Simulation summary

Calculations on RhF3(11-20) (R-3c, rhombohedral) (7.3 Å thick film) with BLYP (remark: doubtful: it includes the strain energy of another functional's geometry) yield a surface energy σ of 1.1 J/m².
With DFT (LDA), we obtain for Hf_{Ta} in PbTa3 (Pm-3n, cubic) (1 out of 24) (remark: doubtful) a density of electronic states g(E) within roughly 0.4 eV on either side of the Fermi level of 0.931 states/eV per atom.
Calculations on S_{Cl} in PbClI (Pnma, orthorhombic) (1 out of 8) with DFT-r2SCAN yield a net μ_spin per cell of 1 μB and a largest on-site spin moment of 0.263 μB.
With DFT-r2SCAN, we obtain for neutral Ni_{Si} (site 2 of 2) in NiSi3P4 (I-42m, tetragonal) (32 atoms/cell) an average nearest-neighbor outward relaxation at the defect site of -0.052 Å and a maximum host-atom displacement of 0.065 Å.